Within r²SCAN, P on Zr's site in amorphous ZrB2 (mean over sites) (remark: not checked against measurements; a learned potential made the glass; some hops differ from the host atom's; sites were chosen for an easy hop of the host's atom) is found to have a vacancy binding energy, Eb, with a neighbouring Zr vacancy (positive if attractive) of 0.32 eV and a vacancy-mechanism activation energy referenced to Zr self-diffusion, ΔEm − Eb with Eb positive for attraction of -1.06 eV.